With GGA-PBE, we obtain for HfZrTiN3 in P3m1 a volume of 11 Å3/atom.
With DFT-LDA, we obtain for KH2PO3S in Cm a theoretical lowest direct bandgap of 4.478 eV.